* PbBi6O4(PO4)4 (001) (space group P-1), against: InP: band alignment (HSE06, as a correction to r2SCAN) (remark: about 0.9 eV more on a face of like energy) conduction-band discontinuity ΔE_C with respect to InP (HSE06 hybrid functional) 1.64 eV
* PbIn16Se7S16 (111) (space group C2): r²SCAN (remark: perhaps lowered by a distortion) specific surface energy 0.36 J/m²
* Ti4V2O9 (01-13) (space group P-3c1): r²SCAN vacuum work function 3.25 eV
* Dy2O2S (01-11) (space group P-3m1): r²SCAN specific surface energy 0.84 J/m²
* KMg3Pd(AsO4)3 (space group C2/c): r²SCAN density ρ 4.32 g/cm3, E_hull (compound itself excluded from the hull) -16 meV per atom, cohesive energy per atom 4.59 eV per atom
* Mn2Ni3Si (10-13) (space group P6_3/mmc): r²SCAN specific surface energy 2.19 J/m²
* CaSiAs2 (space group I-42d): HSE06 hole Fermi surface complexity factor (HSE06) 1.2, minimum effective mass of holes over all directions at the HSE06 level 0.18 m_0, HSE06-calculated hole mass m_h along the highest-mass direction 0.54 m_0, minimum vertical separation between the two highest valence bands near the VBM (HSE06) 1.24 eV, assured p-type complexity factor at the HSE06 level 1.2, assured hole density-of-states effective mass (HSE06) 0.36 m_0
* Ta3AsO10 (space group P1): r²SCAN r2SCAN electronic dielectric constant 5.02
* CrB6O12 (space group R-3): r2SCAN+rVV10 K_0 59 GPa
* NiCu7 (space group Fm-3m): r²SCAN calculated energy band gap 0.00 eV
* CuGeAsSe (space group R3m), neutral V_Se center: r²SCAN M_tot(with vacancy) − M_tot(pristine) 0.00 Bohr magnetons
* antiperovskite Ni3InN (100): r²SCAN (remark: on the NiIn side of (100), C next to Ni, O to In and Ni) CO2 dissociation barrier relative to the adsorbed molecule at the r2SCAN level 0.47 eV, adsorption energy ΔE_ads of CO2 dissociated into neighboring fragments, calculated with r2SCAN -0.17 eV